TaNbW2Co8 (space group P3m1), Fe_Co (site 2 of 4), on 1 of 24 sublattice sites by r²SCAN -> DOS near EF (about ±0.4 eV) 1.046 states/eV per atom, spin polarization P close to the Fermi level -33.16 %, total spin magnetic moment of the cell 43.87 μ_B, highest spin moment of any atom 2.721 μ_B
LaAg2Zn(11-20) surface (space group R-3m), film thickness 4.6 Å by HSE12+SOC -> theoretical VBM–CBM gap 0.0 eV
Ag2GeTe3 (space group Cc) by r2SCAN+rVV10 (remark: doubtful: the gap is so narrow that the bands may be crossed or inverted) -> theoretical minimum direct band gap 0.177 eV
Fe3Al2Si3 (space group P-1), W_Fe (8-fold site), on 1 of 12 sublattice sites by PBEsol (remark: doubtful: the moment doesn't fit the electron count, so bands are partly filled on this k-mesh) -> total spin magnetic moment of the cell 0.908 μ_B, highest spin moment of any atom 0.252 μ_B
M-type GdTaO4(010) surface (space group C2/c), film thickness 5.5 Å by HSE12 -> theoretical VBM–CBM gap 6.1 eV
Cd2Zn3SSe4 (space group R3m), Vac_Zn× (site 1 of 3), periodic cell with 30 atoms by BEEF-vdW (remark: doubtful) -> total spin magnetic moment of the cell 0.468 μ_B, highest spin moment of any atom 0.073 μ_B
In4Ga2PAs5 (space group Pmm2), Vac_In× (site 3 of 4), periodic cell with 24 atoms by PBEsol -> theoretical ε(lowest unoccupied) − ε(highest occupied) 0.000 eV
SrSnF6 (space group Fm-3m) by PBEsol+D3(BJ) -> Poisson's ratio νH in the Hill approximation 0.335
BaPdBiSb (space group Cmcm) by PET-OMat-S (machine-learned potential) -> formation enthalpy -0.7 eV per atom
TiNb2Cu (space group P4mm), Ti_Nb× (next to 2 Cu, 8 Nb and 4 Ti), periodic cell with 32 atoms by HSE06 -> DOS near EF (about ±0.4 eV) 0.781 states/eV per atom
Y2Rh3Si (space group P63/mmc), (10-10) surface, 9.5 Å film by HSE06 -> theoretical VBM–CBM gap 0.0 eV
ZrSn2O6 (space group P-31m), Vac_O×, periodic cell with 27 atoms by r2SCAN+D3(BJ) -> theoretical largest Eg near the Fermi energy 2.366 eV, theoretical ε(lowest unoccupied) − ε(highest occupied) 2.366 eV
Pt2GeSn(100) surface (space group Pmmn), film thickness 11.9 Å by optB88-vdW (remark: doubtful) -> DOS near EF (about ±0.2 eV) 0.432 states/eV per atom
Sr2Cu2ZnO2S2(100) surface (space group I4/mmm), film thickness 4.0 Å by LDA -> conduction band minimum below the vacuum level 2.4 eV
Ti2Pt3Zn2 (space group R-3m) by MACE-MPA-0 (machine-learned potential) -> formation enthalpy -0.7 eV per atom
Nb2Sn3S10 (space group C2/m), 2D sheet, 1 monolayer by r2SCAN+D3(BJ) -> formation enthalpy -0.7 eV per atom